{"compound": "formation of NHN* and H* from NHNH* on the Mo/N-terminated β-Mo₂N(001) slab", "method": "r2SCAN+rVV10//rev-vdW-DF2", "remark": "the same calculation in rev-vdW-DF2 missed its lab check", "activation barrier from the adsorbed reactant [eV]": 1.14, "energy of the transition state relative to the gas-phase reactant [eV]": -2.67}
{"compound": "the gas-phase dissociation SiCl2(SMe) → SiCl(SMe) + Cl", "method": "CCSD(T)//ωB97X-D3(BJ)", "remark": "not checked against measurements", "bond dissociation energy at 0 K [eV]": 2.76}
{"compound": "loss of one Cl atom from adsorbed SiCl₃F to the surface, forming SiCl₂F* and Cl*, on Si-terminated NiSi₂(111)", "method": "r2SCAN+rVV10//rev-vdW-DF2", "remark": "the same calculation in rev-vdW-DF2 missed its lab check", "activation barrier from the adsorbed reactant [eV]": 0.87, "energy of the transition state relative to the gas-phase reactant [eV]": 0.46}
{"compound": "a free-standing (010) film of 6 cation layers cut from monoclinic (P21/c) ZrO2", "system": "with 2 × (O replaced by 2 F) on each face per 27 Å² cell", "method": "LDA on r2SCAN+rVV10 geometries", "remark": "not checked against measurements", "surface energy (mean of both faces, relative to the crystal and free HF and H2O at 0 K) [J/m²]": -1.14, "energy relative to the bulk monoclinic (P21/c) phase and free HF and H2O at 0 K [meV per cation]": -318.1, "energy change from the bare film (per O replaced by 2 F, taking up HF and giving off H2O, negative if favorable) [eV]": -2.276, "magnitude of the difference between its faces' vacuum levels [eV]": 0.00}
{"compound": "gas-phase dissociative ionization e⁻ + MoOCl(OMe) → MoO(OMe) + Cl⁺ + 2 e⁻", "method": "ωB97M-V//ωB97X-D3(BJ)", "remark": "not checked against measurements", "thermochemical threshold energy at 0 K [eV]": 17.33}
{"compound": "bare C54 TiSi₂(001) surface", "system": "reaction Hf(OtBu)4 → Hf(OtBu)3* + OtBu* (Hf(OtBu)4 = tetrakis(tert-butoxo)hafnium), simulation cell cross-section 1.57 nm²", "method": "rev-vdW-DF2//r2SCAN+rVV10", "remark": "not checked against measurements; the slab has a lower form", "reaction energy (from the separated reactants to the adsorbed products, with the surface annealed) [eV]": -3.20}
{"compound": "Si0.5Ge0.5(100)-(2×1), with one H on each dimer atom", "system": "O atom (in CH3O2; bonded to H and C) of reacted HCOOH (turned into CH3O2 (with H from the slab, on Si)), coverage 0.82 per nm²", "method": "PBEsol ΔSCF on r2SCAN+rVV10 geometries", "remark": "one random arrangement of the alloy; other products may be lower", "core-level O 1s binding energy (from the vacuum level of the adsorbate-free surface, calibrated to one measured line) [eV]": 537.41}
{"compound": "dissociation of CNH* into CN* and H* on Si-terminated hexagonal MoSi₂(101̄1)", "method": "harmonic transition-state theory on RPBE//rev-vdW-DF2", "log10 of the forward rate constant in s⁻¹ (200 °C)": 2.4, "log10 of the forward rate constant in s⁻¹ (300 °C)": 4.3, "log10 of the forward rate constant in s⁻¹ (400 °C)": 5.7}
{"compound": "underdense amorphous InGaZnO₄ of density 5.53 g/cm³", "system": "Zn atom (with a share of the trapped electrons; neighbours O at 2.01, 2.01 and 2.06 Å; nearest metal Ga at 2.51 Å; 1.76 Å from the defect) at an O vacancy (charge 0; the missing O was bonded to 1 In, 2 Ga and 1 Zn; nearest metals Ga at 1.7 Å, Zn at 1.8 Å, In at 2.4 Å, Ga at 2.5 Å and Ga at 3.4 Å)", "method": "r²SCAN", "remark": "such values missed their lab check; a learned potential made the glass", "quadrupole coupling C_Q of ⁶⁷Zn [MHz]": 13.1, "field-gradient asymmetry η": 0.83}
{"compound": "adsorbed Si₃H₈ on NiSi(111) (mixed Ni/Si termination, 2.6 Si/nm² preadsorbed)", "system": "cell cross-section 1.16 nm^2", "method": "r2SCAN+rVV10//rev-vdW-DF2", "remark": "the same calculation in rev-vdW-DF2 missed its lab check on clean surfaces", "adsorption energy (negative if bound) [eV]": -0.49}
{"compound": "clean Si(001)-2×1, with one P atom just under the site", "system": "reaction PH3(g) → PH2* + H* (dissociative adsorption) at the two atoms of one dimer (bare Si and bare Si), 2.36 nm² cell", "method": "transition-state theory on r2SCAN+rVV10", "remark": "this method missed its lab check on barriers; the adsorbed state is at another site", "log10 of the rate constant of crossing the barrier in s⁻¹ (from the adsorbed state, 400 °C)": 7.5, "log10 of the rate constant of crossing the barrier in s⁻¹ (from the adsorbed state, 600 °C)": 8.6, "log10 of the rate constant of crossing the barrier in s⁻¹ (from the adsorbed state, 800 °C)": 9.2, "log10 of the rate constant of crossing the barrier in s⁻¹ (from the adsorbed state, 1000 °C)": 9.7}
{"compound": "gaseous WH(CH3O)Cp2", "method": "ωB97X-D3(BJ)", "dipole moment [D]": 2.31}
{"compound": "benzotriazole adsorbed on bare Cu(111)", "system": "coverage 1.14 per nm², intact", "method": "r2SCAN+rVV10", "shortest bond from adsorbate N to surface Cu [Å]": 2.07, "largest change in N-N bond length on adsorption [Å]": 0.030}
{"compound": "H2 adsorbed on amorphous Si3N4 with 4.3 NH2 and 4.3 NH per nm²", "system": "coverage 0.86 per nm², intact", "method": "r2SCAN+rVV10", "remark": "one small patch, and a learned potential made the glass; the surface is metastable, as it has a lower form", "shortest nonbonded distance from adsorbate H to surface N [Å]": 2.59, "largest change in H-H bond length on adsorption [Å]": 0.008}
{"compound": "LiNbO3-type LiTaO₃", "system": "Mg interstitial", "method": "r2SCAN with HSE06 band edges", "remark": "a lower state may be missing; the guest may have taken a host atom's site; a further charge may be stable", "highest stable charge [e]": 2}
{"compound": "4H-SiC", "system": "complex of a H interstitial and Si-site P, quasi-cubic (k) Si site, total magnetic moment 0 μB for q = +2 and 1 μB for q = +1, metastable configuration for q = +1", "method": "DD-r2SCAN + one-dimensional multiphonon theory with HSE06 coupling", "remark": "one charge is never the lowest (negative U); it has rearranged away from the named sites; the pair isn't bound at some charges; one vibration describes it poorly; from an extrapolated curve; near or past the s-wave limit, so it only shows fast capture; such values missed their lab check badly, and real capture can be far faster", "direct multiphonon capture cross-section at 300 K (electron capture at charge +2) [cm²]": 8.5e-13}
{"compound": "sapphire (Al₂O₃)", "system": "complex of an Al vacancy and O-site N, charge -3, spin 1/2, about C1 symmetry, nucleus: Al with 5 O at 1.85 to 2.00 Å and 1 N at 1.89 Å, 1.89 Å from the atom with the most spin", "method": "PBEsol on HSE06 geometries", "quadrupole coupling eQVzz/h of ²⁷Al [MHz]": -6.06, "net spin on the atom (in its Voronoi cell) [electrons]": 0.000}
{"compound": "a-SiO₂ functionalized with OH at 4.1 groups/nm²", "system": "O atom (in a molecule with no bond to the surface; bonded to H and C; donating an H bond to O) of intact adsorbed acetic acid, coverage 0.69 × 10¹⁴ cm⁻²", "method": "HSE06 ΔSCF on r2SCAN+rVV10 geometries", "remark": "not checked against measurements; one small patch, and a learned potential made the glass; the surface is metastable, as it has a lower form", "core-level O 1s binding-energy shift (relative to O bonded to H and C in gaseous AcOH) [eV]": -0.44}
{"compound": "HBr-covered MgO(100) (11.4 HBr/nm², initially bare)", "system": "1.41 nm^2 surface supercell", "method": "rev-vdW-DF2//r2SCAN+rVV10", "remark": "a rebuilt layer, which a real surface needn't reach", "shift of the vacuum level from the unmodified surface (against the potential deep in the slab) [eV]": 2.33}
{"compound": "H₂PO₄⁻-promoted hydrolytic scission of the Si–N bond of the Si3N4 model cluster Si(NH₂)₃-NHSiH₃ in water", "system": "3 additional explicit water molecules, 1 M etchant, associative mechanism", "method": "r2SCAN-D4/SMD//B3LYP-D4", "remark": "this method missed its lab check; another path, with a much lower barrier, may be taken instead; ωB97M-V's Si-N barriers are far below those from measured etch rates", "Gibbs energy barrier at 25 °C (largest rise from the reactants or any minimum reached first) [kJ/mol]": 33.6, "log10 of the Eyring rate per bond in s⁻¹ (25 °C, 1 mol/L of etchant)": 6.9}
{"compound": "AlHMe2 adsorbed on bare Ge(100), with buckled dimers (p(2×2))", "system": "molecular adsorbate, areal density 0.78 nm⁻²", "method": "rev-vdW-DF2//r2SCAN+rVV10", "remark": "the same calculation in r2SCAN+rVV10 missed its lab check; counts from the monomer, though the vapour can be largely dimers; at best metastable, as a reacted form is lower in r2SCAN+rVV10", "adsorption energy (negative if bound) [eV]": -0.77}
{"compound": "perovskite (BaZrO₃)_8 containing 4 substitutional Ca at Ba positions", "system": "one stress-free SQS supercell, Pm symmetry, apc ≤ bpc ≤ cpc", "method": "PBEsol", "remark": "not checked against measurements; the perovskite cell's tilts and polarity may come from its cation order", "mean bond angle at the anions that join octahedra [degrees]": 155.0, "largest deviation of a cell angle from 90° [degrees]": 0.1}
{"compound": "HF adsorbed on bare tetragonal SrTiO3(001), TiO2-ended", "system": "coverage 0.83 per nm², reacted: split into F (on Ti) and H (on O), 1 F-H bond opened", "method": "rev-vdW-DF2//r2SCAN+rVV10", "remark": "not checked against measurements; the real surface's reconstruction is left out; other products may be lower", "reactive adsorption energy from the gas (negative if exothermic) [eV]": -1.85}
{"compound": "Si3≡C• dangling bond near the SiO₂/4H-SiC(112̄0) interface", "system": "0.9 Å into the 4H-SiC from interface 1", "method": "r²SCAN", "remark": "one site in one model; shallow levels aren't counted", "stable charge with the Fermi level at the VBM of 4H-SiC [e]": 0.00, "stable charge with the Fermi level at the CBM of 4H-SiC [e]": -1}